formula & symmetry & theory & vibrational Helmholtz energy A_vib at 50 K [meV atom⁻¹] & vibrational Helmholtz energy A_vib at 100 K [meV atom⁻¹] & vibrational Helmholtz energy A_vib at 200 K [meV atom⁻¹] & vibrational Helmholtz energy A_vib at 298 K [meV atom⁻¹] & vibrational Helmholtz energy A_vib at 600 K [meV atom⁻¹] & vibrational Helmholtz energy A_vib at 1000 K [meV atom⁻¹] \\
\hline
intermetallic WCo7 & P-6m2 & r²SCAN & 36 & 34 & 19 & -5 & -124 & -340 \\
SnGe2Si & I-42d & r²SCAN & 38 & 34 & 17 & -10 & -136 & -360 \\
gadolinium bismuth oxide (GdBiO3) & R-3 & r²SCAN & 47 & 44 & 29 & 5 & -108 & -316 \\
hexagonal CsNiF3 & P63/mmc & r2SCAN+U & 40 & 36 & 18 & -10 & -135 & -360 \\
nickel platinum silicide (NiPt3Si4) & P2_1/m & r²SCAN & 40 & 37 & 21 & -5 & -124 & -342 \\
chromium niobium oxide (CrNb2O6) & P4_2/mnm & r2SCAN+U & 69 & 68 & 60 & 46 & -33 & -194 \\
NiV(BO3)2 & P-1 & r2SCAN+U & 102 & 101 & 97 & 86 & 26 & -104 \\
Ca3Ir(CN)3 & P6_3/m & r²SCAN & 82 & 79 & 68 & 48 & -46 & -223 \\